Simulation summary

monoclinic CuLa4P4O (C2/m, #12); r²SCAN+rVV10; crystallographic density Dx: 5.42 g cm⁻³; formation energy with respect to competing phases: 103 meV atom⁻¹; cohesive energy per atom: 5.61 eV atom⁻¹; DOS(EF): 0.19 per eV per atom
Sn3BN5 (P2/m); r²SCAN; enthalpy of formation: -0.1 eV atom⁻¹
VCu2Zn (P4/nmm); r²SCAN; mean atomic volume: 13 Å3/atom
monoclinic MoNbZrS5 (Pc, #7); r²SCAN+rVV10; enthalpy of formation: -1.4 eV atom⁻¹